Compound	Case	Method	Remark	Result
reaction Al(CH3CH(CH2)CH3)2* → Al(CH3CH(CH2)CH3)* + CH3CH(CH2)CH3* on Al-terminated NiAl(100)	-	harmonic transition-state theory on optB88-vdW//rev-vdW-DF2	the same calculation in rev-vdW-DF2 missed its lab check on barriers; the saddle has no imaginary mode on a rigid slab; the barrier may be too low, as DFT didn't follow the whole path	log10 of the forward rate constant in s⁻¹ (200 °C) 11.1; log10 of the forward rate constant in s⁻¹ (300 °C) 11.4; log10 of the forward rate constant in s⁻¹ (400 °C) 11.6; log10 of the backward rate constant in s⁻¹ (300 °C, per site at unit coverages) 3.6
the reaction Rh(cod)(Cp)* → Rh(cyclo[CH2CH2CHCHCH2CHCHCH])(Cp)* + H* on Rh(100)	cod: 1,5-cyclooctadiene	harmonic transition-state theory on RPBE//rev-vdW-DF2	-	log10 of the forward rate constant in s⁻¹ (200 °C) 2.3; log10 of the forward rate constant in s⁻¹ (300 °C) 4.2; log10 of the forward rate constant in s⁻¹ (400 °C) 5.5; log10 of the reaction probability per collision from the gas (300 °C) -11.0